{"formula": "Pt2VS6", "sg": "C2/m", "xc": "LDA", "remark": "doubtful: it includes the strain energy of another functional's geometry", "formation energy per atom [eV per atom]": -0.71}
{"formula": "PbIn2Te4", "sg": "I422", "xc": "DSH", "calculated Eg (direct) [eV]": 1.238}
{"formula": "W2AlC", "sg": "P63/mmc", "xc": "N12", "calculated Eg [eV]": 0.00}
{"formula": "Mg2HfTiN4", "sg": "P-1", "case": "P2/m order", "xc": "HSE", "a-axis length [angstrom]": 3.090, "lattice parameter b [angstrom]": 5.341, "length of lattice vector c [angstrom]": 5.341, "crystal density [g/cm³]": 6.611}
{"formula": "FeRh4AgGa2", "sg": "P4/mmm", "xc": "PET-OMat-S (machine-learned potential)", "Hill-averaged shear modulus GH [GPa]": 61.42, "VRH-averaged elastic modulus E [GPa]": 165.2, "elastic modulus C11 [GPa]": 278.0, "elastic modulus C12 [GPa]": 103.8, "elastic modulus C13 [GPa]": 155.6, "elastic modulus C33 [GPa]": 214.0}
{"formula": "TiMo3", "sg": "Immm", "xc": "GGA-PBEsol", "electronic DOS in a window of about ±0.2 eV centered on the Fermi energy [states/eV per atom]": 0.655, "mean Fermi velocity ⟨vF⟩ [10⁵ m/s]": 5.246}
{"formula": "BAl6P2As5", "sg": "Imm2", "xc": "r²SCAN", "hole effective mass (harmonic mean over directions) [m_e]": 0.317}
{"formula": "InB2", "sg": "P6/mmm", "xc": "GGA-PBEsol", "remark": "doubtful", "refractive index n (λ = 589 nm)": 0.524}
{"formula": "CH4N2Se", "sg": "P21/c", "xc": "rVV10", "calculated Eg (direct) [eV]": 3.334}
{"formula": "Pt5Ni3", "sg": "Cmmm", "case": "spins ferromagnetic", "xc": "r²SCAN", "electronic DOS in a window of about ±0.4 eV centered on the Fermi energy [states/eV per atom]": 1.148, "electron spin polarization in an energy window around EF [%]": -50.39, "maximum local spin moment [μ_B]": 0.955}
{"formula": "Cr2CdC", "sg": "R3m", "xc": "GGA-PBEsol", "electronic DOS in a window of about ±0.2 eV centered on the Fermi energy [states/eV per atom]": 0.891, "mean Fermi velocity ⟨vF⟩ [10⁵ m/s]": 2.346, "electron spin polarization in an energy window around EF [%]": -2.04, "Hill-averaged shear modulus GH [GPa]": 105.0, "VRH-averaged elastic modulus E [GPa]": 261.2, "elastic modulus C11 [GPa]": 345.9}
{"formula": "CuTiS3", "sg": "P21/m", "xc": "vdW-DF-C09", "electronic DOS in a window of about ±0.2 eV centered on the Fermi energy [states/eV per atom]": 0.348}
{"formula": "Hf7Mo", "sg": "I4/mmm", "xc": "PET-OMat-S (machine-learned potential)", "elastic modulus C11 [GPa]": 133.1, "elastic modulus C12 [GPa]": 61.61, "elastic modulus C13 [GPa]": 93.73, "elastic modulus C33 [GPa]": 104.0, "elastic modulus C44 [GPa]": -166.8}
{"formula": "CeAg2In", "sg": "Fm-3m", "xc": "LDA", "net magnetic moment μ [Bohr magnetons per atom]": 0.13}
{"formula": "Sr2ZrPdO6", "sg": "Fm-3m", "xc": "GGA-PBEsol", "Hill-averaged shear modulus GH [GPa]": 91.84, "VRH-averaged elastic modulus E [GPa]": 233.6, "elastic modulus C11 [GPa]": 355.7, "elastic modulus C12 [GPa]": 77.91, "elastic modulus C44 [GPa]": 69.21}
{"formula": "chalcopyrite AgAlSe2", "sg": "I-42d", "case": "+1.6% uniaxial strain along [110]", "xc": "GGA-PBEsol", "median optical transition energy [eV]": 4.898, "E_strain [meV per atom]": 1.036, "uniaxial stress (tension positive) [GPa]": 0.869}